Simulation summary

In- and Nb-codoped o-HfO2 (Pca2₁), In at 3.12% and Nb at 3.12% of the cation sublattice, zero pressure, single Hf30InNbO64 SQS realization, uniform (no nucleation or domain walls) switching through the tetragonal phase | r2SCAN (remark: the same calculation in r2SCAN+rVV10 missed its lab check; real films switch at far lower fields) | intrinsic coercive field from the path's steepest slope (forward) 17.3 MV/cm | intrinsic coercive field from the path's steepest slope (backward) 16.8 MV/cm
polar Pca2₁ phase of Hf0.5Zr0.5O2 with 6.25 cat.% Y and compensating vacancies on 1.56% of O sites, uniform switching with polar-spacer interchange, (111) film, ε_biax = -3%, one quasirandom Hf15Zr15Y2O63 cell | r2SCAN (remark: the same calculation in r2SCAN+rVV10 missed its lab check; real films switch at far lower fields) | intrinsic coercive field from the path's steepest slope (forward) 8.4 MV/cm | intrinsic coercive field from the path's steepest slope (backward) 4.8 MV/cm
polar orthorhombic (Pca21) HfO2, (011) film, -3% biaxial strain, homogeneous switching via the tetragonal phase | r2SCAN (remark: the same calculation in r2SCAN+rVV10 missed its lab check; real films switch at far lower fields) | intrinsic coercive field from the path's steepest slope (forward) 17.7 MV/cm | intrinsic coercive field from the path's steepest slope (backward) 17.8 MV/cm
polar orthorhombic (Pca21) ZrO2, (001) film at 0% in-plane biaxial strain, single-domain switching, polar and nonpolar (spacer) layers trading places | PBEsol (remark: the same calculation in r2SCAN+rVV10 missed its lab check; real films switch at far lower fields) | intrinsic coercive field from the path's steepest slope (forward) 10.8 MV/cm | intrinsic coercive field from the path's steepest slope (backward) 11.0 MV/cm
polar orthorhombic (Pca21) ZrO2 with Dy on 6.25% of the cation sites and compensating vacancies on 1.56% of the O sites, stress-free, one quasi-random Zr30Dy2O63 cell, uniform polarization reversal with the polar and spacer layers swapping roles | LDA (remark: the same calculation in r2SCAN+rVV10 missed its lab check; real films switch at far lower fields) | intrinsic coercive field from the path's steepest slope (forward) 8.7 MV/cm | intrinsic coercive field from the path's steepest slope (backward) 7.1 MV/cm
La- and Ta-codoped o-ZrO2 (Pca2₁), La at 3.12% and Ta at 3.12% of the cation sublattice, σ = 0, Zr30LaTaO64 SQS (one configuration), homogeneous P reversal through Pbcm, O anions traversing the metal planes | r2SCAN+rVV10 (remark: this method missed its lab check; real films switch at far lower fields) | intrinsic coercive field from the path's steepest slope (forward) 13.8 MV/cm | intrinsic coercive field from the path's steepest slope (backward) 14.1 MV/cm
wurtzite GaN co-doped with Zn (25% of cation sites) and Si (25% of cation sites), zero stress, one Ga24Zn12Si12N48 SQS supercell, coherent switching path through the planar layered-hexagonal structure | PBEsol (remark: the same calculation in r2SCAN+rVV10 missed its lab check; real films switch at far lower fields) | intrinsic coercive field from the path's steepest slope (forward) 44.3 MV/cm | intrinsic coercive field from the path's steepest slope (backward) 42.5 MV/cm
wurtzite GaN with Mg on 8.33% of the cation sites and Nb on 4.17% of the cation sites, stress-free, one quasi-random Ga42Mg4Nb2N48 cell, uniform polarization reversal through the layered hexagonal structure | r2SCAN+rVV10 (remark: this method missed its lab check; real films switch at far lower fields) | intrinsic coercive field from the path's steepest slope (forward) 33.6 MV/cm | intrinsic coercive field from the path's steepest slope (backward) 34.7 MV/cm
In- and Ta-codoped o-HfO2 (Pca2₁), In at 3.12% and Ta at 3.12% of the cation sublattice, σ = 0, Hf30InTaO64 SQS (one configuration), homogeneous P reversal through Pbcm, O anions traversing the metal planes | PBEsol (remark: the same calculation in r2SCAN+rVV10 missed its lab check; real films switch at far lower fields) | intrinsic coercive field from the path's steepest slope (forward) 19.5 MV/cm | intrinsic coercive field from the path's steepest slope (backward) 20.7 MV/cm
wurtzite GaN co-doped with Mg (8.33% of cation sites) and Si (8.33% of cation sites), zero stress, one Ga40Mg4Si4N48 SQS supercell, coherent switching path through the planar layered-hexagonal structure | PBEsol (remark: the same calculation in r2SCAN+rVV10 missed its lab check; real films switch at far lower fields) | intrinsic coercive field from the path's steepest slope (forward) 40.4 MV/cm | intrinsic coercive field from the path's steepest slope (backward) 41.1 MV/cm
polar Pca2₁ phase of HfO2 with 3.12 cat.% Mg and compensating vacancies on 1.56% of O sites, Hf31MgO63 SQS (one configuration), (111) film strained biaxially by 0%, collective polarization reversal, o-t-o path | r2SCAN+rVV10 (remark: this method missed its lab check; the tetragonal structure is distorted; real films switch at far lower fields) | intrinsic coercive field from the path's steepest slope (forward) 17.3 MV/cm | intrinsic coercive field from the path's steepest slope (backward) 15.5 MV/cm
polar orthorhombic (Pca21) ZrO2 with Sr on 3.12% of the cation sites and compensating vacancies on 1.56% of the O sites, (001) film at -3% biaxial strain, one quasi-random Zr31SrO63 cell, uniform polarization reversal with the polar and spacer layers swapping roles | r2SCAN (remark: the same calculation in r2SCAN+rVV10 missed its lab check; real films switch at far lower fields) | intrinsic coercive field from the path's steepest slope (forward) 9.8 MV/cm | intrinsic coercive field from the path's steepest slope (backward) 7.5 MV/cm
HfO2 in the polar orthorhombic Pca2_1 structure with La replacing 6.25% and Y replacing 6.25% of the cations, charge-balanced by vacancies on 3.12% of the O sites, stress-free, one SQS (Hf28La2Y2O62), homogeneous switching, polar layers become spacers and spacers become polar | r2SCAN (remark: the same calculation in r2SCAN+rVV10 missed its lab check; real films switch at far lower fields) | intrinsic coercive field from the path's steepest slope (forward) 10.1 MV/cm | intrinsic coercive field from the path's steepest slope (backward) 6.7 MV/cm
polar orthorhombic (Pca21) HfO2 with Y on 6.25% of the cation sites and compensating vacancies on 1.56% of the O sites, with the dopants filling adjacent cation planes in turn, normal to the polar phase's b axis, stress-free, Hf30Y2O63 cell, uniform polarization reversal with the polar and spacer layers swapping roles | PBEsol (remark: the same calculation in r2SCAN+rVV10 missed its lab check; another path to the same state is lower; real films switch at far lower fields) | intrinsic coercive field from the path's steepest slope (forward) 17.4 MV/cm | intrinsic coercive field from the path's steepest slope (backward) 16.5 MV/cm
polar Pca2₁ phase of HfO2 with 6.25 cat.% Y and compensating vacancies on 1.56% of O sites, zero pressure, single Hf30Y2O63 SQS realization, uniform (no nucleation or domain walls) switching through the tetragonal phase | LDA (remark: the same calculation in r2SCAN+rVV10 missed its lab check; the tetragonal structure is distorted; real films switch at far lower fields) | intrinsic coercive field from the path's steepest slope (forward) 16.7 MV/cm | intrinsic coercive field from the path's steepest slope (backward) 12.2 MV/cm
polar orthorhombic (Pca21) Hf0.5Zr0.5O2 with Sc on 6.25% of the cation sites and compensating vacancies on 1.56% of the O sites, (111) film at +1% biaxial strain, one quasi-random Hf15Zr15Sc2O63 cell, uniform polarization reversal through the tetragonal structure | PBEsol (remark: the same calculation in r2SCAN+rVV10 missed its lab check; real films switch at far lower fields) | intrinsic coercive field from the path's steepest slope (forward) 11.2 MV/cm | intrinsic coercive field from the path's steepest slope (backward) 10.5 MV/cm